Simulation summary

Q: What does r²SCAN give for a neutral Li-on-Ti antisite in LiTiO2 [I41/amd] (32-atom cell, from the pure elements) (remark: doubtful: it includes the strain energy of another functional's geometry)?
A: The formation energy is 0.10 eV.